r²SCAN run on a regular Hf atom (as a self-trapping site) near the interface of La-doped HfO2/SiO2 on Si(001), 0.7 Å into the amorphous HfO2 from interface 2, the first interface of SiO2 with HfO2, at a site bonded to 5 O (remark: one site in one model; shallow levels aren't counted) finished: q for all EF within the Si band gap = 0.00 e